First-principles data

| crystal | space group | case | method | IP [eV] |
|---|---|---|---|---|
| orthorhombic perovskite NaTaO₃ | No. 62 | (110) facet | r²SCAN | 5.58 |
| orthorhombic K₄SnSe₄ | No. 62 | (011) facet | r²SCAN | 4.28 |
| MgSnSe2 | Pnma | (001) surface | r2SCAN+rVV10 | 5.47 |
| LaBO3 | Pnma | (011) surface | r²SCAN | 5.70 |
| orthorhombic HfO₂ | No. 61 | (210) facet | r²SCAN | 7.15 |
| tetragonal Tl₃ZnCl₅ | No. 140 | (101) facet | r2SCAN+rVV10 | 6.76 |
| monoclinic BaSi₂O₂N₂ | No. 14 | (010) facet | r²SCAN | 2.76 |
| hexagonal AgAu₆Sc₇O₁₄ | No. 176 | (112̄0) facet | r²SCAN | 5.09 |